{"compound": "w-ZnO with 4.17% Si and 4.17% compensating vacancies on the cation sublattice", "system": "zero external stress, random alloy modelled by one Zn44Si2O48 SQS", "method": "r2SCAN+rVV10", "volume per cation site [Å³]": 23.16, "c-to-a ratio": 1.611, "ū (cell-averaged internal parameter)": 0.3804}
{"compound": "gaseous Cd(OEt)2", "method": "PBE0-D3(BJ)", "Cd-L bond length (L bound through O) [Å]": 1.965, "intrinsic atomic orbital charge on the central Cd [e]": 1.36, "central-atom Cd charge from Bader charge analysis [e]": 1.17}
{"compound": "the reaction Mo(HBr)N* → MoN* + HBr* on Mo/N-terminated β-Mo2N(001)", "method": "optB88-vdW//rev-vdW-DF2", "remark": "the same calculation in rev-vdW-DF2 missed its lab check; the top lies below the separated reactants or products", "activation energy from the adsorbed reactant [eV]": 0.21}
{"compound": "hexagonal ScIr3B4", "space_group": "No. 176", "system": "r²SCAN geometry", "method": "r2SCAN+SOC + Boltzmann transport with a constant mean free path", "remark": "not checked against measurements", "orbital contribution to the transverse MR ratio (3-axis avg., B·λ = 100 T·nm) [%]": 2.7, "orbital contribution to the transverse MR ratio (3-axis avg., B·λ = 1000 T·nm) [%]": 98, "longitudinal Lorentz-force magnetoresistance Δρ/ρ0 (three-axis mean, B × mean free path = 100 T nm) [%]": 0.74, "longitudinal Lorentz-force magnetoresistance Δρ/ρ0 (three-axis mean, B × mean free path = 1000 T nm) [%]": 15}
{"compound": "clean (0001) surface of ruthenium", "system": "reaction Hf(OtBu)4 → Hf(OtBu)3* + OtBu* (Hf(OtBu)4 = tetrakis(tert-butoxo)hafnium) at a full inhibitor layer of ethanol (bound by EtOH → C2H5O* + ½ H2; 5.7 per nm²), less one molecule per cell,, cell footprint 1.57 nm², gas pressure set to 10 Pa", "method": "transition-state theory on optB88-vdW//r2SCAN+rVV10", "remark": "not checked against measurements; from a constrained structure, not a true saddle; the final products' energy is unknown; the inhibitors move aside, over an unknown barrier; with estimated vibrations", "log10 of the net rate per site in s⁻¹ at 150 °C, ignoring competing reactions": -32.4, "log10 of the net rate per site in s⁻¹ at 250 °C, ignoring competing reactions": -27.2, "log10 of the net rate per site in s⁻¹ at 350 °C, ignoring competing reactions": -23.7}
{"compound": "R3m InGaZnO4 with 11.1% of the In atoms replaced by Ge (1.4×10²¹ cm⁻³)", "system": "crystal with separate Ga and Zn layers, neutral dopants in a periodic supercell, undoped r2SCAN lattice parameters, without SOC", "method": "DFT (r2SCAN)", "remark": "the same calculation in HSE06 missed its lab check", "calculated doping-induced band gap change between the host-like band edges [eV]": -0.183}
{"compound": "amorphous oxide with a metal composition of In:Ga:Zn = 2:2:1", "system": "O atom (bonded to 2 In and 2 Ga at 1.87 to 2.28 Å), undefected host, quenched structure no. 8", "method": "HSE06 on r2SCAN geometries", "remark": "such values missed their lab check; a learned potential made the glass", "¹⁷O quadrupole coupling constant (C_Q) [MHz]": 2.54}
{"compound": "interstitial Cl in a stack of a-SiO2 between Ru(0001) electrodes, O-enriched by 1.1 per nm²", "system": "1.9 Å from the outermost atomic plane of the electrode at interface 1, 10.5×10¹³ cm⁻²", "method": "DFT-PBEsol", "remark": "one site in one model", "number of electrons the electrode gains from the defect, from Bader analysis": -0.41, "Q_Bader(Cl) [e]": -0.40}
{"compound": "tetragonal SrAg2Si2", "space_group": "No. 139", "method": "DFT-PBEsol", "lattice constant a [Å]": 4.3354, "c lattice constant [Å]": 10.3898, "measured": "a = 4.38, c = 10.48 Å (ThCr2Si2 type, X-ray diffraction)"}
{"compound": "SiO2(101) (α-cristobalite, single SiOH: 4.9 nm⁻²)", "system": "Hf atom (in C7H19HfN2O; bonded to O and 2 N, and to 2 O of the surface) of the adsorbed product of the step O-Hf(NEtMe)3* + MeOH → O-Hf(NEtMe)2(OMe)* + HNEtMe (earlier: Hf(NEtMe)4 binds at O-H and loses NEtMe as HNEtMe), at a coverage of 0.61/nm²", "method": "PBEsol ΔSCF on r2SCAN+rVV10 geometries", "remark": "not checked against measurements; the product may have lower forms; less sure for a transition metal in a compound", "ΔEB(Hf 4f7/2) relative to Hf with 4 N nearest neighbors in gas-phase Hf(NEtMe)4 [eV]": 0.89}
{"compound": "ZrSi", "space_group": "Cmcm", "system": "interstitial C", "method": "r2SCAN + defect scattering theory", "remark": "not checked against measurements", "direction-averaged residual resistivity per atomic percent in the dilute limit [μΩ cm per at.%]": 45.2, "specific residual resistivity along the a axis (dilute limit) [μΩ cm per at.%]": 53.2, "Δρ0,b/c in the dilute limit [μΩ cm per at.%]": 52.4, "c-axis residual resistivity per atomic percent in the dilute limit [μΩ cm per at.%]": 30.0}
{"compound": "SiClF2* → SiClF* + F* step on ruthenium/silicon-terminated CsCl-type RuSi(110)", "method": "r2SCAN+rVV10//rev-vdW-DF2", "remark": "not checked against measurements", "reaction energy at infinite separation of the adsorbed species [eV]": 0.95}